Calculated properties

| Crystal | Symmetry | Case | Functional | Electronic density of states near the Fermi level (within about 0.4 eV) [states/eV per atom] |
|---|---|---|---|---|
| PtCu3 | Pm-3m | Pb at the Pt position, 25% Pb-doped | DFT-r2SCAN | 0.251 |